According to DFT (PBE), CsBC$_2$O$_6$ [C2, monoclinic] has a density of 3.04 g/cm³, an energy above competing phases of 12 meV/atom and a cohesive energy of 5.88 eV/atom.
At the hybrid DFT (HSE06) level, Li$_2$SrCaH$_6$ [Fm$\bar{3}$m, cubic] shows a calculated least direct gap of 2.49 eV.
According to DFT (PBE), Rb$_3$BF$_6$ [Fm$\bar{3}$m, cubic] has a magnetic moment of 0.00 μB per atom.
At the DFT (r2SCAN) level, KIrCl$_4$F$_2$ [C2/c, monoclinic] shows a density of 3.32 g/cm³ and a cohesive energy of 3.23 eV/atom.
According to DFT (PBE), NaMoReO$_6$ [P4/nmm, tetragonal] has a formation energy of -1.86 eV per atom.
At the hybrid DFT (HSE06) level, Ba$_2$Lu$_2$O$_5$ [Cmcm, orthorhombic] shows a calculated least direct gap of 4.07 eV, a density of 7.92 g/cm³ and an energy above competing phases of 96 meV/atom.
According to DFT (r2SCAN), La$_4$Mg$_2$CuCd [P4/mmm, tetragonal] has a largest atomic moment of 0.13 μB, a magnetisation of 0.03 T, a size of the spin polarisation at Fermi level of 2 % and a lead of parallel spins over the best other order of 7 meV per magnetic atom.
According to r²SCAN0, LuYCl$_6$ [C2, monoclinic] has a formation energy of -2.66 eV per atom.
According to DFT (r2SCAN), Ti$_2$FeRh [Fm$\bar{3}$m, cubic] has a largest atomic moment of 1.89 μB, a magnetisation of 0.17 T, a size of the spin polarisation at Fermi level of 44 % and a lead of parallel spins over the best other order of 33 meV per magnetic atom.
At the DFT (r2SCAN) level, Na$_3$Tl(PO$_4$)$_2$ [C2/m, monoclinic] shows an electronic permittivity by r2SCAN of 2.98.
According to HSEsol, MgCd$_2$WO$_6$ [I4/m, tetragonal] has a calculated least direct gap of 3.35 eV, a density of 7.85 g/cm³ and an energy above competing phases of 82 meV/atom.
At the r²SCAN+U level, CaGa$_2$O$_4$ (calcium gallate) [Fd$\bar{3}$m, cubic] shows a formation energy of -2.45 eV per atom.
At the DFT (PBE) level, marcasite-type RuAs2 [Pnnm] shows a formation energy of -0.38 eV per atom.
According to r²SCANh, KBeNbO4 [P6_3, No. 173] has a calculated band gap of 5.89 eV.
According to r²SCAN+rVV10, Sr$_4$FeO$_5$ [Immm, orthorhombic] has a calculated least direct gap of 1.12 eV.
According to DFT (r2SCAN), K$_2$OsSbO$_6$ [Imma, orthorhombic] has a spin polarisation of a current along its best direction of 0.0 %, a largest altermagnetic splitting of 0.00 eV, a mean altermagnetic splitting of 0.000 eV and a lead of the best altermagnetic order over the best other of -0.8 meV per magnetic atom.
According to hybrid DFT (HSE06), KLaW2O8 [P4/nnc] has a magnetic moment of 0.00 μB per atom.
At the r²SCAN+rVV10 level, Cu2CdTiTe4 [P-42m] shows a volume of 28.5 Å³ per atom.
According to DFT (r2SCAN), Sr2ScRuO6 [I4/m, No. 87] has a magnetic moment of 0.00 μB per atom.
At the hybrid DFT (HSE06) level, NaAlP8 [P-1] shows a calculated band gap of 1.18 eV.
At the r²SCAN+rVV10 level, InPBr [P$\bar{3}$m1, trigonal] shows a volume of 29.9 Å³ per atom.
According to r²SCAN+rVV10, LiMnSbTe$_3$ [Cm, monoclinic] has a density of 5.80 g/cm³, an energy above competing phases of 31 meV/atom and a cohesive energy of 3.07 eV/atom.
According to DFT (r2SCAN), ReNiIr [Ama2] has a formation energy of -0.16 eV per atom.
At the r²SCANh level, Cd3BeS4 [P-43m] shows a formation energy of -0.76 eV per atom.